Simulation summary

Bi3SbTe6 (Cm), neutral Te interstitial, 30-atom cell, from the pure elements by LAK (remark: doubtful: it includes the strain energy of another functional's geometry) -> formation energy E_f 2.65 eV